First-principles data

According to r2SCAN on HSE06 geometries, an Os-for-Zr substitution (OsZr) in m-zirconium(IV) oxide (spin-1 center in the +2 charge state, symmetry close to C1) has a total spin-up minus spin-down population of the O atoms of 0.70 electrons, a total spin-up minus spin-down population of the Os atoms of 1.27 electrons and a total spin-up minus spin-down population of the Zr atoms of 0.03 electrons.